compound; space group; system; method; ΔEf [eV]
orthorhombic VNbO4; Pmma; neutral O_i defect, 24-atom cell, from the pure elements; r2SCAN; -1.53